Computed values

crystal & space group & system & theory & VBM depth below vacuum [eV] \\
\hline
K2Sn2S5 (potassium tin sulfide) & No. 15 & (110) face & r²SCAN+rVV10 & 5.38 \\